Simulation summary

compound	system	theory	remark	result
amorphous HfO2 with 6.7×10¹⁴ OH/cm²	reaction [C6H4N3]* + Hf(NMe2)4 → NMe2* + [C6H4N3]Hf(NMe2)3* (Hf(NMe2)4 = tetrakis(dimethylamido)hafnium) at a full inhibitor layer of benzotriazole (bound by benzotriazole + OH* → C6H4N3* + H2O; 4.2 per nm²), less one molecule per cell,, surface cell area 1.19 nm²	HSE06-D3(BJ)//r2SCAN+rVV10	not checked against measurements; in the adsorbed product the ligand only bridges to the surface; one patch of a glass that a learned potential made	adsorbed-product state energy with respect to the isolated reactants -1.02 eV
(0001) surface of wurtzite CoO bearing 5.7 bridging OH groups per square nanometre, representing cobalt native oxide	reaction Ru(tmm)(CO)3 → C7H5O3Ru* + H* (by C-H scission, and then H2O leaves to the gas; Ru(tmm)(CO)3 = tricarbonyl(trimethylenemethane)ruthenium) at a full inhibitor layer of aniline (bound by aniline + OH* → C6H6N* + H2O; 3.6 per nm²), less one molecule per cell,, surface cell area 1.40 nm²	r2SCAN+rVV10	not checked against measurements; other bonds change too	adsorbed-product state energy with respect to the isolated reactants 0.43 eV; reaction energy including product desorption, relative to the separated reactants 1.07 eV
clean C54-TiSi2(001) surface	reaction Ru(C6H6)(chd) → Ru(C6H6)* + chd* (Ru(C6H6)(chd) = (benzene)(1,3-cyclohexadiene)ruthenium), surface cell area 1.57 nm²	optB88-vdW//r2SCAN+rVV10	not checked against measurements; the slab has a lower form	adsorbed-product state energy with respect to the isolated reactants -4.18 eV
(110) face of molybdenum with a half monolayer of atomic oxygen adsorbed in threefold hollow positions (2×1 periodicity)	reaction HfCl4 → HfCl3* + Cl* at a full inhibitor layer of (dimethylamino)trimethylsilane (bound by SiMe3(NMe2) → SiC3H9* + C2H6N*; 1.1 per nm²), less one molecule per cell,, surface cell area 1.82 nm²	optB88-vdW//r2SCAN+rVV10	not checked against measurements	adsorbed-product state energy with respect to the isolated reactants -2.46 eV